Computed values

compound; space group; functional; vibrational free energy F_vib at T = 50 K [meV per atom]; vibrational free energy F_vib at T = 100 K [meV per atom]; vibrational free energy F_vib at T = 200 K [meV per atom]; vibrational free energy F_vib at T = 298 K [meV per atom]; vibrational free energy F_vib at T = 600 K [meV per atom]; vibrational free energy F_vib at T = 1000 K [meV per atom]
Sr7Ru4O19; C2/m; r2SCAN; 57; 54; 42; 22; -78; -268
Ba₃CaSe₄; Cmmm; r2SCAN+rVV10; 19; 12; -15; -55; -220; -499